When NH3 adsorbed on a full inhibitor layer of (dimethylamino)trimethylsilane (bound by SiMe3(NMe2) + H* → SiC3H9* + C2H7N; 0.7 per nm²) on methylated amorphous SiO2 (a model of SiOCH), with 2.8 Si-CH3 and 1.4 OH per nm² (1.45 nm² cell, gas at 10 Pa) is calculated with transition-state theory on r²SCAN+rVV10 (remark: this method missed its lab check on layers' densities and losses; one patch of a glass that a learned potential made; the slab may have a lower form), the log10 of the equilibrium fractional coverage by the intact molecule, ignoring reactions (250 °C) is -6.9. We ran transition-state theory on r²SCAN+rVV10 on tricarbonyl(1,3-cyclohexadiene)ruthenium adsorbed on a full inhibitor layer of butanethiol (bound by BuSH → C4H9S* + ½ H2; 5.7 per nm²) on bare Ru(0001) slab (1.57 nm² periodic slab, gas held at 10 Pa) (remark: not checked against measurements; with estimated vibrations) and found that its log10 of the equilibrium fractional coverage by the intact molecule, ignoring reactions (250 °C) is -10.5.